| compound | space group | case | functional | enthalpy of formation [eV/atom] | experimental value |
|---|---|---|---|---|---|
| iron fluoride FeF4 | P42/mnm, No. 136 | - | r2SCAN+U | -2.0 | - |
| yttrium scandium cobalt germanide YScCo2Ge4 | Pmma, No. 51 | - | r2SCAN | -0.5 | - |
| Na4SiSe4 | P-421c, No. 114 | - | PBE | -1.0 | - |
| ZnSO2 | I-42d, No. 122 | - | PBE | -1.2 | - |
| titanium gallium aluminum germanide Ti2Ga2Al3Ge | P-4m2, No. 115 | - | r2SCAN | -0.4 | - |
| sodium lutetium antimonide Na3LuSb2 | P-3m1, No. 164 | - | r2SCAN | -0.7 | - |
| thallium neodymium telluride TlNdTe2 | R-3m, No. 166 | - | PBE | -1.1 | - |
| calcium titanium oxide Ca2Ti3O8 | C2/m, No. 12 | - | r2SCAN | -3.4 | - |
| ZrMnBe | Cmcm | no spin | r2SCAN | 0.0 | - |
| copper manganese oxide Cu2Mn5O12 | P-1, No. 2 | - | PBE | -1.4 | - |
| molybdenum iridium boride Mo2IrB2 | Pnnm, No. 58 | - | PBE | -0.4 | - |
| ζ-Nb2O5 | - | - | HSE06 | -2.7 | Nb2O5 (high-temperature form, P2/m): formation enthalpy = -454 kcal/mol (298 K) |